AlAg (P-6m2, hexagonal), (11-20) face, 6.0-Å-thick slab; GGA-PBE (remark: doubtful); density of states within about 0.2 eV of the Fermi level 0.310 states/eV per atom
Ta2Si (I4/mcm, tetragonal), As dopant on a Si site, substitution level 1/8; r²SCAN; substitution energy 0.9 eV